First-principles data

compound & space group & case & functional & lowest zone-center optical phonon frequency (negative if imaginary) [1/cm] \\
\hline
CdBeSSe & R3m & - & PET-OMAD-S (machine-learned potential) & 63.91 \\
zinc-blende GaAs & - & uniaxial [110] strain of +1.2% & PBEsol & 259.7 \\